How well do first-principles methods describe Tl2MnF5·H2O (Cmcm)?

Curie-Weiss temperature: experiment: -470 K (magnetic susceptibility) | calculated: r2SCAN+U+rVV10 -159 K